Calculated properties

rhombohedral MgZn₂Sc₂O₆ (space group #160), in the unit cell of MgZn₂In₂O₆ by DFT (r2SCAN) => nearest-neighbor distance averaged over all atoms 2.008 angstrom, average distance from the Sc site to its first coordination shell 2.128 angstrom
cubic Y₂CuGa (space group #225) by DFT (PBEsol) => volume 21.3 Å³/atom
BaAg2Si2 (space group I4/mmm), -2% biaxial strain in the (110) plane by PET-OMat-S (machine-learned potential) (remark: without LO-TO splitting) => highest optical phonon frequency at Γ 376 1/cm
rhombohedral CdHg₃S₂Te₂ (space group #160) by DFT-LDA => G_Hill 14.42 GPa, modulus of elasticity (Hill average) 39.61 GPa, elastic modulus C11 76.11 GPa, elastic modulus C12 41.64 GPa, elastic modulus C13 37.18 GPa, elastic modulus C33 85.00 GPa
monoclinic BaSr₃Cd₄In₄ (space group #6) by DFT (r2SCAN) => ρ 6.007 g/cm^3, nearest-neighbor distance averaged over all atoms 3.115 angstrom, unit cell dimension a 8.215 angstrom, b-axis length 5.082 angstrom, lattice constant c 8.669 angstrom, ∠(a, c) of the conventional cell 90.69 degrees
orthorhombic Nb₅Ag (space group #65), under uniaxial strain of +1.5% in the [100] direction by MACE-MPA-0 (machine-learned potential) => volume 18.1 Å³/atom
AlNbO4 (space group P2/c) by DFT (r2SCAN) => volume 10.0 Å³/atom
monoclinic AuAg₂ (space group #12), biaxially strained by -1.5% in the (001) plane by EAM (force field) => E(ε) − E(0) 3.387 meV/atom, mean biaxial stress (tension positive) -2.231 GPa
orthorhombic Rh₂Ni₃ (space group #71) by hybrid DFT (HSE06) (remark: doubtful: the cell isn't fully relaxed) => volume 12.4 Å³/atom
cubic HfAuZn₂ (space group #216) by DFT (r2SCAN) (remark: without LO-TO splitting) => highest optical phonon frequency at Γ 162 1/cm
CrAl (space group Pm-3m) by r2SCAN+SOC (remark: not the ground state) => electronic DOS in a window of about ±0.2 eV centered on the Fermi energy 0.324 states/eV per atom, largest on-site spin moment 2.858 μB, largest orbital moment magnitude on any atom 0.006 μB
tetragonal Ag₂Cu (space group #123) by DFT (PBEsol) => bulk resistivity × MFP, c direction 8.593 10⁻¹⁶ Ω m²
orthorhombic Ge₃Si₇ (space group #44), under uniaxial strain of +1% in the [010] direction by DFT (r2SCAN) => volume 21.0 Å³/atom
orthorhombic MnSiO₃ (space group #51), in the unit cell of CuSiO₃ by PBEsol+SOC => largest on-site spin moment 4.417 μB, largest orbital moment magnitude on any atom 0.000 μB
B5PAsSb3 (space group R3m) by SCAN+rVV10 (remark: doubtful: it includes the strain energy of another functional's geometry) => formation energy per atom 0.23 eV atom⁻¹
tetragonal Ca₃MgSc₂Ag₆ (space group #107) by DFT (r2SCAN) => volume 22.1 Å³/atom
Ta3Li2 (space group I4/mmm) by HISS => calculated band gap 0.00 eV
orthorhombic Cr₅Pb (space group #65) by DFT (r2SCAN) (remark: doubtful: it relaxed to a cell whose proportions differ from the given one's by over 8%) => formation energy per atom 0.31 eV atom⁻¹
monoclinic CsRb₂Ir₃Se₆ (space group #8) by DFT (PBEsol) (remark: doubtful) => static relative permittivity 12.4
rhombohedral KNa₂Au₃Sb₂ (space group #166) by N12-SX => calculated band gap 0.26 eV
tetragonal ZrNbFe₂ (space group #123) by rMS-RPBEl (remark: doubtful) => total magnetic moment per atom 0.33 μB per atom
Fe5Ni (space group P4/mmm), -3% uniaxial strain along [001] by PET-OMat-S (machine-learned potential) (remark: not the ground state) => E(ε) − E(0) -0.727 meV/atom, uniaxial stress (tension positive) 2.632 GPa
orthorhombic In₃Ga₂AlAs₆ (space group #21) by DFT (PBEsol) => volume 25.3 Å³/atom
tetragonal BeO (space group #136), biaxially strained by -1.2% in the (001) plane by DD-PBE0 => calculated min. direct gap 10.87 eV [lab value: unstrained BeO (P63mc): band gap 10.6 eV]
cubic Au₇Ga (space group #225) by hybrid DFT (HSE06) (remark: doubtful: it includes the strain energy of another functional's geometry) => formation energy per atom -0.04 eV atom⁻¹
tetragonal BaNi₂Pb₂O₇ (space group #139) by DFT (PBEsol) (remark: not the ground state) => formation energy per atom -1.06 eV atom⁻¹
NbRuSi (space group I4mm) by TM => formation energy per atom -0.63 eV atom⁻¹
monoclinic Zr₄Fe₂Pt₂Bi₃Sb (space group #5) by r2SCAN+rVV10 (remark: doubtful) => CBM effective mass 2.21 m₀
trigonal Y₃PdIn₂ (space group #164) by r2SCAN+SOC => formation energy per atom -0.67 eV atom⁻¹
Fe2CoIr6 (space group P-31m), +4.5% biaxial strain in the (0001) plane by WC => electronic DOS in a window of about ±0.2 eV centered on the Fermi energy 1.071 states/eV per atom, spin polarization near EF -10.20 %, largest on-site spin moment 2.660 μB
BiSbSSe2 (space group C2/m) by r2SCAN+rVV10 => formation energy per atom -0.36 eV atom⁻¹
Cr3Si-type Zr₃Hg by DFT (PBEsol) => K0 117 GPa